formula  space group  case  method  remark  result
ZnVO3(001) surface  P-1  slab thickness = 10.0 Å  DFT-PBEsol  -  ionization energy 4.81 eV
Ag2CdSiSSe3  Cm  (010) surface, 12.2 Å film  DFT-PBEsol  -  ionization energy 5.71 eV
Hg2Zn5S6Te  R3m  Br_S defect (site 2 of 6), 1 in every 18 substituted  r2SCAN+D3(BJ)-ATM  -  calculated ε(lowest unoccupied) − ε(highest occupied) 0.000 eV
TaPt4  I4/m  -  PET-MAD-S 1.6 (machine-learned potential)  without LO-TO splitting  highest phonon wavenumber at q = 0 (without LO–TO splitting) 155 cm⁻¹
Sn2SiGe3  P1  neutral Si vacancy (next to 2 Ge and 2 Sn), 24-atom cell, from the pure elements  BEEF-vdW  doubtful: it includes the strain energy of another functional's geometry  formation energy E_f 0.77 eV
Fe3Co3Ni  R3m  -  SevenNet-l3i5 (machine-learned potential)  -  V/N 11.0 Å^3/atom
Nb6VPd(100) surface  I4/mmm  slab thickness = 11.4 Å  r2SCAN+SOC  -  DOS within ~0.2 eV of E_F 1.032 states/eV per atom
Lu6AsS4  Cmcm  -  r2SCAN+rVV10  -  V/N 20.3 Å^3/atom
Fe7Co5PdNi  P4mm  -  rMS-RPBEl  -  DOS within ~0.4 eV of E_F 0.680 states/eV per atom; spin polarization near the Fermi level -59.23 %; largest atomic spin magnetic moment 3.017 Bohr magnetons
CaY2Te3  -  (010) film, about 9 Å thick, with Mg for the outermost Ca  DFT (r2SCAN)  -  work function φ 2.86 eV
LaAuIn5  P4/mmm  In_La⁰ defect, calculated in a cell of 28 atoms  r2SCAN+SOC  -  DOS within ~0.4 eV of E_F 0.421 states/eV per atom
gamma′-TaCo3  -  Sb_Ta defect, 1 in every 8 substituted  DFT (r2SCAN)  -  DOS within ~0.4 eV of E_F 0.843 states/eV per atom
CoCuO3  R-3  (11-20) surface, 7.2 Å film  HISS  -  largest atomic spin magnetic moment 1.418 Bohr magnetons
RhCo2Al3  P4/mmm  -  hybrid DFT (HSE06)  doubtful: it includes the strain energy of another functional's geometry  enthalpy of formation -0.78 eV atom⁻¹
CsSrCl3 (cesium strontium chloride)  P4/mbm  -  DFT-PBEsol  -  single-crystal elastic constant C44 7.60 GPa; Poisson's ratio (Voigt–Reuss–Hill average) 0.315; aggregate compressional wave velocity V_P 3.353 km s⁻¹; polycrystalline shear wave velocity 1.741 km s⁻¹; Θ_D (elastic) 178.8 K
MoCoGe4  Pmc21  -  DFT (r2SCAN)  -  DOS within ~0.4 eV of E_F 0.382 states/eV per atom
YTiAu6  Pmm2  V_Au⁰ defect (site 2 of 4), 32-atom supercell, referenced to the pure elements  MS0  doubtful: it includes the strain energy of another functional's geometry  formation energy E_f 1.29 eV
PbSn2ZnS4  Cm  V_Sn⁰ defect (3-fold site), calculated in a cell of 32 atoms  hybrid DFT (HSE06)  -  calculated widest gap in the density of states around E_F 1.151 eV; calculated ε(lowest unoccupied) − ε(highest occupied) 1.151 eV
W2Mo5CrN8  P3m1  C substituting for N (site 5 of 8), 12.5% C  optB86b-vdW  -  DOS within ~0.4 eV of E_F 0.456 states/eV per atom
Pt4Cu5  I4/mmm  -  MEAM (force field)  -  V/N 13.4 Å^3/atom
TaMnNi5Rh  Pmmm  -  MACE-MPA-0 (machine-learned potential)  -  polycrystalline shear modulus in the Voigt-Reuss-Hill approximation 100.7 GPa; E_Hill 261.4 GPa; highest Γ-point phonon frequency of the simulation cell 255.8 cm⁻¹; enthalpy of mixing ΔH_mix from the P4/mmm end members TaMnRh6 and TaMnNi6 -0.910 meV per atom; Poisson's ratio (Voigt–Reuss–Hill average) 0.298; aggregate compressional wave velocity V_P 5.768 km s⁻¹
MgLuAlO4  R3m  (11-20) surface, 6.7 Å film  HISS  -  calculated minimum direct band gap 5.699 eV
La4Po3Te  Pm-3m  -  rev-vdW-DF2  -  V/N 36.0 Å^3/atom
SrGeN2  P2_1/c  -  DFT (r2SCAN)  doubtful  hole eff. mass (directional harmonic avg.) 1.933 m₀